Calculated properties

| Formula | Space group | System | Theory | Remark | Result |
|---|---|---|---|---|---|
| 4H-SiC | - | vanadium replacing silicon adjacent to boron replacing carbon, 4H polytype, charge -1, spin 1/2, on the quasi-cubic site of C and the quasi-cubic site of Si, about Cs symmetry, nucleus: B with 3 Si at 1.92 to 1.93 Å and 1 V at 2.00 Å, part of the defect, 2.0 Å from the atom with the most spin | hybrid DFT (HSE06) | a mean over unlike nuclei or directions; sensitive to the k-mesh; in a test radical the isotropic part was over 25% off the all-electron value | isotropic ¹¹B hyperfine coupling a -24.8 MHz; axial ¹¹B hyperfine coupling b (A∥ = a + 2b) 1.19 MHz |
| fluorinated (-111)-oriented slab of monoclinic HfO2 with 18.3 × 10¹⁴ fluorine atoms per cm² | - | reaction Hf* + 4 F* + 2 Sn(acac)2(g) → Hf vacancy + HfF2(acac)2(g) + 2 SnF(acac)(g) at a top Hf atom (originally bonded to 6 F; already out on the surface, 6.3 Å from its lattice site), in a rebuilt form of the surface, 1.31 nm² cell | r²SCAN+rVV10 | this method missed its lab check on which materials etch; the surface has many rebuilt forms, and lower ones may exist; the surface is metastable, as it has a lower form | overall reaction energy per atom removed 1.56 eV |
| Si | Fd-3m, cubic | Co_Si at a Lomer edge dislocation, Burgers vector 1/2⟨110⟩, line along ⟨110⟩, glide plane (001), core structure: 5/7 ring, one defect per 15.4 Å of line | DFT (r2SCAN) | this method missed its lab check; may be much too strong, as the cell's other dislocations add to the shear; the crystal between the cell's cores is strongly sheared | binding energy to the dislocation (positive if they attract, Fermi level 0.54 eV above the valence band) 0.98 eV |
| corundum (Al2O3) | - | (F_O–C_Al) defect complex, charge +3, spin 1/2, about C1 symmetry, nucleus: Al with 6 O at 1.83 to 2.00 Å, 1.88 Å from the atom with the most spin | r²SCAN on HSE06 geometries | - | net spin on the atom (in its Voronoi cell) -0.008 electrons |
| bare GaN(10-10) | - | ordered monolayer of the amine C10H6F17N (R-NH2 → RNH2*, R = 1H,1H,2H,2H-perfluorodecyl), 2.03 molecules per nm², 1 per cell | r²SCAN+rVV10 on rev-vdW-DF2 geometries | this kind of calculation missed its lab check; such changes were mostly too negative; protons moved, so the layer isn't quite the equation's product | change in work function on coating (the step in the vacuum level, with no band bending) -0.27 eV |
| first-order saddle point on the gas-phase protolysis pathway from NbCl5 + CH3SH to Nb(CH3S)Cl4 + HCl | - | singlet path | ωB97X-D3(BJ) | - | H-Cl distance (forming bond) 1.46 Å; H-Cl Mayer bond order (forming bond) 0.57 |
| N2O(ads) → N2(ads) + O(ads) on Rh(111) at an O precoverage of 9.9 nm⁻² | - | 1.01 nm² cell | harmonic transition-state theory on RPBE//rev-vdW-DF2 | the layer rearranges into a higher form than its reference, and a lower one may exist; the barrier may be far too high, as the path may not begin at the reactant's lowest pose; the search may have missed a lower arrangement of the layer | log10 of the backward rate constant in s⁻¹ (300 °C, per site at unit coverages) -11.5 |
| W(001)/o-Hf0.5Zr0.5O2/W(001) capacitor with an excess of 6.0 O/nm² | - | O atom (bonded to 2 W at 1.99 to 2.11 Å and 1 Hf at 2.04 Å; 2.9 Å from the defect's centre; 1.3 Å outside the electrode's outer plane that the polarization points away from) at N on O's site (1.3 Å outside the electrode's outer plane that the polarization points away from) in a stack | DFT (r2SCAN) | one small model of the interface; the stack has a lower, rebuilt form | Bader charge of O (ground state) -1.25 e |
| layered hexagonal (held flat) GaN with Ca on 16.7% of the cation sites and Zr on 16.7% of the cation sites | - | clamped to the wurtzite phase's (0001) plane at -2% biaxial strain, one quasi-random Ga32Ca8Zr8N48 cell | r²SCAN+rVV10 | - | effective coordination number of Ga 3.2; mean bond length of Ga 1.862 Å; effective coordination number of Ca 4.0; mean bond length of Ca 2.242 Å; effective coordination number of Zr 4.2; mean bond length of Zr 2.070 Å |
| F-bearing fluorinated hexagonal La2O3(0001), restructured, after 1.7 HF/nm² have adsorbed | - | 1.20 nm² cell | HSE06//r²SCAN+rVV10 | a rebuilt layer, which a real surface needn't reach | shift of the vacuum level from the unmodified surface (against the potential deep in the slab) 0.08 eV |
| amorphous 3:2:1 indium-gallium-zinc oxide | - | O atom (bonded to 2 In, 1 Ga and 1 Zn; 3.12 Å from the defect) at interstitial H (charge +1; as a hydroxyl; nearest metals In at 2.5 Å, In at 2.5 Å, In at 2.6 Å, In at 3.1 Å and Ga at 3.3 Å) | LAK on r²SCAN geometries | such values missed their lab check; a learned potential made the glass | quadrupole coupling C_Q of ¹⁷O 1.87 MHz |
| gaseous GeMe3(NHtBu) | - | name: (tert-butylamino)trimethylgermane | G0W0@ωB97X-D3(BJ)//ωB97X-D3(BJ) | - | binding energy of occupied level 13 (counted from the highest, with levels of like energy grouped) 18.3 eV |